Q: What does HSE06 give for a (100) slab of C49 ZrSi2 (7.3 Å thin film)?
A: The DOS within ~0.2 eV of EF is 0.567 states/eV per atom.

Q: What does r2SCAN+rVV10 give for a neutral S vacancy defect (site 2 of 4) in KCr5S8 (C2/m) (supercell of 28 atoms) (remark: not the ground state)?
A: The total spin moment per cell is 30 μB and the largest atomic spin magnetic moment is 2.933 μB.

Task: estimate the OFR2 result for La2Pt3AgGe4 (P-4m2).
Answer: DOS within ~0.4 eV of EF 0.461 states/eV per atom

Q: What does HISS give for a (010) slab of K2S2O5 (P2_1/m) (9.2 Å thin film)?
A: The IP is 6.97 eV.

Task: estimate the optB88-vdW result for Pt3ZnPbSb (Amm2) (remark: doubtful: it includes the strain energy of another functional's geometry).
Answer: mixing energy relative to Pt3ZnSb2 and Pt3ZnPb2 in the Cmcm structure 5.655 meV/atom

Task: estimate the BEEF-vdW result for a (010) slab of Pt6Ge3Si (Amm2) (5.2 Å thin film).
Answer: DOS within ~0.2 eV of EF 0.440 states/eV per atom

Task: estimate the HSE06 result for the (100) surface of GdNiO3 (Pnma) (10.9 Å film).
Answer: DOS within ~0.2 eV of EF 0.051 states/eV per atom, spin polarization near EF 100 % and largest atomic spin magnetic moment 6.941 μB

Task: estimate the HSE06 result for a (110) slab of Ni5Cu (P4/mmm) (5.2 Å thin film) (remark: doubtful: the cells may be in different spin or electronic states, so their differences needn't come from the stated change).
Answer: net magnetization 0.75 Bohr magnetons per atom

Task: estimate the PBEsol result for a (010) slab of MnP-type VS (7.9 Å thin film).
Answer: surface formation energy 1.40 J m-2

Task: estimate the r²SCAN result for Zr2AgSe4 (I4_1/amd).
Answer: DOS within ~0.4 eV of EF 0.436 states/eV per atom

Task: estimate the PBEsol result for a (010) slab of Be2ZnTe3 (Cc) (18.3 Å thin film).
Answer: CBM depth below vacuum 3.50 eV

Q: What does PBEsol give for Cs2ThH2S4 (P-1)?
A: The incompressibility is 22 GPa.

Q: What does r²SCAN give for the (001) surface of ZrTa4C5 (I4/mmm) (11.2 Å film)?
A: The DOS within ~0.2 eV of EF is 0.491 states/eV per atom.

Q: What does r²SCAN give for a (010) slab of ScPd6Ga2 (C2/m) (9.0 Å thin film)?
A: The work function Φ is 4.46 eV.

Q: What does optPBE-vdW give for Zn on the Ni site in Nb2PtNi (P4/mmm) (1 out of 8) (remark: doubtful: it includes the strain energy of another functional's geometry)?
A: The substitution energy is 0.26 eV.

Q: What does SG4 give for a (100) slab of Ti5Pd (Cmmm) (6.6 Å thin film)?
A: The work function Φ is 4.16 eV.